r²SCAN gives PtSn5 in I4/mcm, tetragonal a L* (CIELAB colour) of 87, a CIELAB red-green coordinate a* of 0.00, a CIE 1976 b* coordinate of 1 and a C* of 1.
r²SCAN predicts that Fe2RuPt8 in C2/m, monoclinic has a Fe 3d partial density of states at the Fermi level per eV per Fe atom of 0.69, a Ru 4d partial density of states at the Fermi level per eV per Ru atom of 1.17 and a Pt 5d partial density of states at the Fermi level per eV per Pt atom of 0.67.
HSE06 gives KMgNpCl6 in P-31c, trigonal a theoretical electronic band gap of 3.94 eV.
r²SCAN gives BaPd4Ag8 in I4/mmm, tetragonal a formation energy of -0.18 eV per atom.
r²SCAN gives K6PtF12 in R-3, rhombohedral a 3p orbital population per K atom (occupied states) of 6.0, an EF-referenced center of mass of the occupied K 3p partial DOS of -10.50 eV, a 5d orbital population per Pt atom (occupied states) of 7.4, an EF-referenced center of mass of the occupied Pt 5d partial DOS of -3.23 eV, a 2p orbital population per F atom (occupied states) of 5.6 and an EF-referenced center of mass of the occupied F 2p partial DOS of -2.47 eV.
r²SCAN gives Sr2Ca6P in Fm-3m, cubic a real part of the dielectric constant at a wavelength of 633 nm of -3.6 and an ε2 at 633 nm of 6.2.
r²SCAN+rVV10 gives C11H16Cl2N2OPdS in P-1 a volume per atom of 9.8 Å³/atom.
r²SCAN gives Ca2LaAu2 in P21/m, monoclinic a ρλ along the worst axis of 38.6 ×10⁻¹⁶ Ω m².
HSE06 predicts that Rb2ScInO4 in P-3m1, trigonal has a theoretical electronic band gap of 4.21 eV.
r²SCAN gives BaSrAgGe3 in Fmmm, orthorhombic a real part of the dielectric constant at a wavelength of 633 nm of 8.9 and an ε2 at 633 nm of 19.
r²SCAN predicts that Rb2LiPO4 in Cmc21, orthorhombic has an energy separation ΔE to the next valence band of 0.00 eV.
r²SCAN predicts that Sr2Mg15In2 in R-3m, rhombohedral has an ωp of 3.33 eV, a Fermi velocity vF (rms) of 5.71 ×10⁵ m/s, a ρλ of 27.3 ×10⁻¹⁶ Ω m², a minimum plasma frequency of 3.16 eV, an ωp,max of 3.66 eV and a ρλ along the most favorable axis of 23.1 ×10⁻¹⁶ Ω m².
r²SCAN gives ZrInSn in Cmcm, orthorhombic a volume per atom of 22.7 Å³/atom.
r²SCAN gives Ba3SrMg4F16 in Cm a me* of 0.56 m_e.
r²SCAN predicts that CuZn3 in P63/mmc, hexagonal has a stiffness matrix element C11 of 180 GPa, a stiffness matrix element C12 of 82.8 GPa, a stiffness matrix element C13 of 76.4 GPa, a stiffness matrix element C33 of 219 GPa and a stiffness matrix element C44 of 62.9 GPa.
r²SCAN gives Pd21Sn2P6 in Fm-3m, cubic an imaginary part of the interband dielectric function at 0.5 eV of 106, an imaginary part of the interband dielectric function at 0.75 eV of 79, an imaginary part of the interband dielectric function at 1 eV of 53, an imaginary part of the interband dielectric function at 1.25 eV of 39, an imaginary part of the interband dielectric function at 1.5 eV of 25 and an imaginary part of the interband dielectric function at 2 eV of 19.